{"formula": "pristine molybdenum (110) substrate", "case": "Hf atom (bonded to O, H and 11 C, and to Mo of the surface) of intact adsorbed Hf(MeCp)2Me(OMe), surface concentration Γ = 0.65 nm⁻²", "xc": "r2SCAN+rVV10", "remark": "partly dissociated, with a bond stretched by over 18%; at best metastable, as a reacted form is lower", "r(Hf-O) [Å]": 2.08, "r(Hf-H) [Å]": 2.22, "d_min(Hf–C) [Å]": 2.49, "largest bond length d(Hf–C) [Å]": 2.74, "Hf(adsorbate)-Mo(surface) bond distance [Å]": 3.02, "height h above the top non-H atom of the adsorbate-free slab [Å]": 3.0}